the ullmannite-type IrBiTe(0 0 1) surface (16.3 Å film) was studied in r2SCAN, where its average nearest-neighbor distance equals 2.656 Å, its geometric slab thickness excluding atomic radii equals 14.85 Å and its shortest interatomic contact equals 2.520 Å.
Within r2SCAN, the orthorhombic In1 Sn5(0 1 0) surface in Cmmm (21.6 Å film) is found to have an average nearest-neighbor distance of 3.192 Å, a geometric slab thickness excluding atomic radii of 19.10 Å and a shortest interatomic contact of 3.089 Å.
the cubic Pd1 Pt1 Sc2(1 1 0) surface in Fm-3m (13.8 Å film) was studied in r2SCAN, where its average nearest-neighbor distance equals 2.774 Å, its geometric slab thickness excluding atomic radii equals 11.68 Å and its shortest interatomic contact equals 2.660 Å.
Within r2SCAN, the orthorhombic Ge1 Nb8(1 0 0) surface in Fmmm (9.2 Å film) is found to have an average nearest-neighbor distance of 2.727 Å, a geometric slab thickness excluding atomic radii of 6.877 Å and a shortest interatomic contact of 2.701 Å.